Calculated properties

Formula	Space group	System	Functional	Remark	Result
intermetallic TiCr2	Fd-3m	Hf-on-Cr substitution (HfCr), 1 in 16	SG4	-	DOS near EF (about ±0.4 eV) 0.810 states/eV per atom
hafnium tungsten oxide Hf11WO3	P1	far pair	r2SCAN	-	DOS near EF (about ±0.4 eV) 0.575 states/eV per atom
intermetallic ScCu4Al	F-43m	-	r2SCAN+SOC	-	DOS near EF (about ±0.4 eV) 0.251 states/eV per atom
W4Nb2C3N3	P3m1	-	MS1	-	DOS near EF (about ±0.4 eV) 0.256 states/eV per atom
SrRhPF	P4/nmm	S substituting for P, 1 in 8	BLYP	-	DOS near EF (about ±0.4 eV) 0.366 states/eV per atom
strontium yttrium rhodium antimonide Sr2YRh4Sb3	P-4m2	neutral missing Sb atom (VSb) (5-fold site), 30-atom cell	optB88-vdW	-	DOS near EF (about ±0.4 eV) 0.647 states/eV per atom
intermetallic TiTaWMo	F-43m	neutral missing Mo atom (VMo), 32-atom cell	r2SCAN+SOC	-	DOS near EF (about ±0.4 eV) 1.169 states/eV per atom
intermetallic V5Cr	Cmmm	Mn-on-vanadium substitution (Mn_V) (site 2 of 3), 5% Mn	PBEsol	-	DOS near EF (about ±0.4 eV) 1.301 states/eV per atom
La2IrAu3Ga4	C222	-	BEEF-vdW	-	DOS near EF (about ±0.4 eV) 0.586 states/eV per atom
Y2Pd9Te	P4/mmm	-	r2SCAN	-	DOS near EF (about ±0.4 eV) 0.476 states/eV per atom
A15 V3Ge	Pm-3n	-	r2SCAN	-	DOS near EF (about ±0.4 eV) 1.200 states/eV per atom
NbVMo2B4	Amm2	-	HSE12s	-	DOS near EF (about ±0.4 eV) 0.333 states/eV per atom
calcium bismuth sulfide Ca8Bi5S	I-4	-	LAK	-	DOS near EF (about ±0.4 eV) 0.395 states/eV per atom
Heusler AlCo2Nb	Fm-3m	Cu-on-Co substitution (CuCo), 25% Cu	GAM	-	DOS near EF (about ±0.4 eV) 0.476 states/eV per atom; spin polarization around the Fermi energy -14.07 %; total magnetic moment per cell 2.539 Bohr magnetons; maximum spin magnetic moment on a single atom 1.395 Bohr magnetons
lithium iron lead oxide LiFePb2O6	R3	neutral Pb-on-Fe antisite (PbFe), 40-atom cell	LDA	-	DOS near EF (about ±0.4 eV) 0.260 states/eV per atom; spin polarization around the Fermi energy -54.40 %; total magnetic moment per cell 3.434 Bohr magnetons; maximum spin magnetic moment on a single atom 1.237 Bohr magnetons
yttrium tungsten oxide YWO4	C2/c	neutral missing W atom (VW), 24-atom cell	r2SCAN	-	DOS near EF (about ±0.4 eV) 0.411 states/eV per atom
intermetallic CaLa3Pt2	Pmc21	-	vdW-DF-cx	-	DOS near EF (about ±0.4 eV) 0.945 states/eV per atom
Zr7C2N5	C2/m	-	HSE06	-	DOS near EF (about ±0.4 eV) 0.231 states/eV per atom
intermetallic Ta2W3Al6	Amm2	-	revTPSS	-	DOS near EF (about ±0.4 eV) 0.476 states/eV per atom
Ti7WSi5Ge3	Pm	-	HSE03	-	DOS near EF (about ±0.4 eV) 0.454 states/eV per atom
tantalum tungsten molybdenum selenide TaW2MoSe8	Cm	Te-on-Se substitution (TeSe) (site 8 of 8), 3.12% Te	rVV10	-	DOS near EF (about ±0.4 eV) 0.301 states/eV per atom
thallium copper nickel fluoride Tl2CuNiF6	P4/mmm	Pb-on-Tl substitution (PbTl), 1 in 6	r2SCAN	not the ground state	DOS near EF (about ±0.4 eV) 0.079 states/eV per atom; spin polarization around the Fermi energy -99.36 %; total magnetic moment per cell 8 Bohr magnetons; maximum spin magnetic moment on a single atom 1.762 Bohr magnetons
L12 AlPt3	-	Rh-on-Al substitution (RhAl), 1 in 8	HSE06	-	DOS near EF (about ±0.4 eV) 0.606 states/eV per atom
YB2C	Pbam	P-on-B substitution (PB) (next to 1 B and 2 C), 1 in 16	HSE06	-	DOS near EF (about ±0.4 eV) 0.184 states/eV per atom
intermetallic Pd2AuAgSn4	P-3m1	neutral missing Au atom (VAu), 32-atom cell	rev-vdW-DF2	-	DOS near EF (about ±0.4 eV) 0.438 states/eV per atom
TaRuRhGa	I-4m2	Ge substituting for Ga, 1 in 8	r2SCAN	-	DOS near EF (about ±0.4 eV) 0.299 states/eV per atom
In2Al2NAs3	Amm2	neutral As-on-N antisite, 32-atom cell	r2SCAN	-	DOS near EF (about ±0.4 eV) 0.097 states/eV per atom
intermetallic CrCuAl2	P4/mmm	Ni-on-Cr substitution (NiCr), 1 in 8	r2SCAN	-	DOS near EF (about ±0.4 eV) 0.391 states/eV per atom; spin polarization around the Fermi energy 5.86 %; total magnetic moment per cell 16.83 Bohr magnetons; maximum spin magnetic moment on a single atom 2.918 Bohr magnetons
intermetallic PtPd3Bi8	R-3	neutral Bi self-interstitial (Bi_i), 24-atom cell	PBEsol	doubtful: the cells may differ in a second way, such as a distortion that only some of them made, so their differences needn't come from the stated change	DOS near EF (about ±0.4 eV) 0.473 states/eV per atom
intermetallic Zr4V4RuNi3	Amm2	-	PBEsol	-	DOS near EF (about ±0.4 eV) 1.111 states/eV per atom
intermetallic RuPt4Pd3	I4/mmm	-	PBEsol	-	DOS near EF (about ±0.4 eV) 1.437 states/eV per atom
magnesium lanthanum antimonide Mg8LaSb6	R-3	As-on-Sb substitution (AsSb), 1 in 12	r2SCAN	-	DOS near EF (about ±0.4 eV) 0.225 states/eV per atom